DFT results

[DFT-PBE] RbF [No. 194]: lowest zone-center optical phonon frequency (negative if imaginary) = 59.90 cm-1, average electronic part of the relative permittivity = 1.860, directionally averaged long-wavelength refractive index = 1.364, n_e − n_o = 0.018; vs experiment: RbF (NaCl type, Fm-3m): electronic permittivity 1.9 (infrared reflectivity oscillator fit), refractive index 1.398 (at 589 nm, 291 K)
[DFT-PBE] CdHgTe2 [P3m1]: lowest zone-center optical phonon frequency (negative if imaginary) = 21.56 cm-1
[DFT-PBEsol] Al3As2Sb [Imm2], +1.6% uniaxial strain along [100]: lowest zone-center optical phonon frequency (negative if imaginary) = 72.43 cm-1
[PET-MAD-S 1.6+D3(BJ) (machine-learned potential)] ordered CdTe0.25S0.75 [No. 215], under uniaxial strain of +1.6% in the [111] direction: lowest zone-center optical phonon frequency (negative if imaginary) = 43.74 cm-1
[PET-OMat-S (machine-learned potential)] HgMgSeTe [No. 156]: lowest zone-center optical phonon frequency (negative if imaginary) = 32.96 cm-1
[DFT (LDA)] ordered Mg0.5Zn0.5O [No. 123], under uniaxial strain of +1% in the [100] direction: lowest zone-center optical phonon frequency (negative if imaginary) = 184.4 cm-1, average electronic part of the relative permittivity = 4.158
[DFT-PBE] YScN2 [No. 123]: lowest zone-center optical phonon frequency (negative if imaginary) = -162.9 cm-1
[SevenNet-0 (machine-learned potential)] cubic Laves phase PbAu2, biaxially strained by +3.6% in the (110) plane, cell otherwise fixed: lowest zone-center optical phonon frequency (negative if imaginary) = 16.17 cm-1
[MACE-MPA-0 (machine-learned potential)] Pt2NiCu3 [P-3m1]: lowest zone-center optical phonon frequency (negative if imaginary) = 45.35 cm-1
[PET-OMat-S (machine-learned potential)] AuSrAs [No. 194], ε_biax = +1.5% in the (10-10) plane: lowest zone-center optical phonon frequency (negative if imaginary) = 43.99 cm-1
[GFN1-xTB (tight binding)] ordered AlP0.6As0.4 [No. 119]: lowest zone-center optical phonon frequency (negative if imaginary) = 56.71 cm-1
[DFT-PBE] TiSiC2 [No. 8]: lowest zone-center optical phonon frequency (negative if imaginary) = 64.41 cm-1
[DFT-PBE] Be2NaBO3F2 [No. 155]: lowest zone-center optical phonon frequency (negative if imaginary) = -61.40 cm-1, average electronic part of the relative permittivity = 2.172, directionally averaged long-wavelength refractive index = 1.474, n_e − n_o = -0.099
[rigid-ion Morse (force field)] TiSiO4 [No. 65], ε_biax = +1% in the (010) plane: lowest zone-center optical phonon frequency (negative if imaginary) = -88.90 cm-1
[MACE-MPA-0 (machine-learned potential)] Pb2NaRbCl6 [No. 123]: lowest zone-center optical phonon frequency (negative if imaginary) = -93.09 cm-1
[SevenNet-0 (machine-learned potential)] Ti2GeSiO8 [No. 12]: lowest zone-center optical phonon frequency (negative if imaginary) = 88.81 cm-1
[SevenNet-0 (machine-learned potential)] AlBi2ScO6 [No. 146]: lowest zone-center optical phonon frequency (negative if imaginary) = 74.61 cm-1
[PET-MAD-S 1.6 (machine-learned potential)] RbH [P63/mmc]: lowest zone-center optical phonon frequency (negative if imaginary) = 52.57 cm-1
[MACE-MPA-0+D3(BJ) (machine-learned potential)] TiAl2PbO6 [No. 44]: lowest zone-center optical phonon frequency (negative if imaginary) = -194.4 cm-1
[DFT-PBEsol] MoTi3Si4 [No. 47], ε_biax = -1.5% in the (010) plane: lowest zone-center optical phonon frequency (negative if imaginary) = 33.25 cm-1
[DFT (LDA)] ZrSe2, 2D sheet: lowest zone-center optical phonon frequency (negative if imaginary) = 114.1 cm-1
[DFT-r2SCAN] NaAlSi [P4/nmm]: lowest zone-center optical phonon frequency (negative if imaginary) = 112.5 cm-1
[rigid-ion Morse (force field)] rutile SnO2, ε_biax = +3% in the (001) plane: lowest zone-center optical phonon frequency (negative if imaginary) = 165.2 cm-1
[DFT (LDA)] Cd3Se2Te [No. 156]: lowest zone-center optical phonon frequency (negative if imaginary) = 27.03 cm-1